one Al atom on a free-standing pristine WSe₂ monolayer with the trigonal prismatic 1H structure, adsorbed state, relaxed
functional: r²SCAN+rVV10
remark: this method missed its lab check
d⊥ from the sheet mid-plane: 3.47 Å

lone potassium (K) atom on free-standing monolayer hexagonal BN with a single B vacancy whose 3 surrounding atoms are O-substituted, adsorbed state, relaxed
functional: r²SCAN+rVV10
remark: this method missed its lab check
d⊥ from the sheet mid-plane: 2.43 Å

isolated Pd atom on substrate-free 1T-PtS₂ single layer with a cross-layer S vacancy pair on nearest-neighbour top and bottom sites, adsorbed state, relaxed
functional: r²SCAN+rVV10
remark: this method missed its lab check
d⊥ from the sheet mid-plane: 1.56 Å

single Rh atom on a pristine 2D GaSe sheet, one monolayer thick and freestanding, at the lowest-energy site
functional: r²SCAN+rVV10
d⊥ from the sheet mid-plane: 0.00 Å
atoms-in-molecules (AIM) charge on Rh: -0.57 e
m_Hirshfeld(Rh): 0.42 μ_B
total magnetic moment: 1 μ_B
shortest Rh–Ga interatomic distance: 2.50 Å
shortest Rh–Se interatomic distance: 2.64 Å

one Rh atom on free-standing monolayer h-BN with a four-atom hole (one N and its three neighbours) whose 6 rim atoms each carry one H, at its deepest site
functional: r²SCAN+rVV10
d⊥ from the sheet mid-plane: 1.56 Å
atoms-in-molecules (AIM) charge on Rh: 0.03 e
m_Hirshfeld(Rh): 0.92 μ_B
total magnetic moment: 1 μ_B
shortest Rh–B interatomic distance: 2.12 Å
shortest Rh–N interatomic distance: 2.29 Å

one Co atom on free-standing graphene with a single C vacancy, at 6% biaxial tension, at the transition state for passing through
functional: r²SCAN+rVV10
d⊥ from the sheet mid-plane: 0.00 Å
atoms-in-molecules (AIM) charge on Co: 0.60 e
shortest Co–C interatomic distance: 1.76 Å
structural deformation energy of the sheet: 0.13 eV

one Ga adatom on unsupported graphene with a double vacancy whose 4 dangling bonds are each capped by one H, transition-state structure for through-plane migration across the sheet
functional: r²SCAN+rVV10
d⊥ from the sheet mid-plane: 1.37 Å
atoms-in-molecules (AIM) charge on Ga: 0.71 e
m_Hirshfeld(Ga): 0.34 μ_B
total magnetic moment: 1 μ_B
shortest Ga–C interatomic distance: 2.05 Å
structural deformation energy of the sheet: 3.64 eV

one Hf atom on a free-standing pristine WSe₂ monolayer with the trigonal prismatic 1H structure, at the lowest-energy site
functional: r²SCAN+rVV10
remark: a lower state that displaces an atom of the sheet isn't counted
d⊥ from the sheet mid-plane: 0.00 Å
atoms-in-molecules (AIM) charge on Hf: 1.63 e
m_Hirshfeld(Hf): 0.00 μ_B
total magnetic moment: 0 μ_B
shortest Hf–Se interatomic distance: 2.50 Å
shortest Hf–W interatomic distance: 2.51 Å

S/V_C-graphene (one S atom, single vacancy, free-standing sheet), as landed
functional: r²SCAN+rVV10
absolute height relative to the sheet midplane: 0.94 Å
partial charge on S (Bader): 0.54 e
magnetic moment in the PAW sphere of S: 0.00 μB
distance from the guest S to the nearest C atom in the sheet: 1.74 Å
maximal single-atom displacement in the host sheet: 0.53 Å
total spin magnetic moment: 0.00 μ_B

isolated Na atom on substrate-free 1T-PtS₂ single layer with a cross-layer S vacancy pair on nearest-neighbour top and bottom sites, transition-state structure for through-plane migration across the sheet
functional: r²SCAN+rVV10
d⊥ from the sheet mid-plane: 0.61 Å
atoms-in-molecules (AIM) charge on Na: 0.82 e
m_Hirshfeld(Na): 0.02 μ_B
total magnetic moment: 1 μ_B
shortest Na–Pt interatomic distance: 2.56 Å
shortest Na–S interatomic distance: 2.83 Å

one Cs atom on free-standing graphene with a single C vacancy, at the transition state for passing through
functional: r²SCAN+rVV10
d⊥ from the sheet mid-plane: 0.66 Å
atoms-in-molecules (AIM) charge on Cs: 0.99 e
m_Hirshfeld(Cs): 0.12 μ_B
total magnetic moment: 1 μ_B
shortest Cs–C interatomic distance: 2.27 Å
structural deformation energy of the sheet: 8.61 eV

Al adatom on free-standing 1L 1H-TaS₂ with one V_Ta point defect, at the lowest-energy site
functional: rev-vdW-DF2
d⊥ from the sheet mid-plane: 0.42 Å
atoms-in-molecules (AIM) charge on Al: 2.20 e
m_Hirshfeld(Al): 0.00 μ_B
total magnetic moment: 0 μ_B
shortest Al–S interatomic distance: 2.31 Å
shortest Al–Ta interatomic distance: 3.19 Å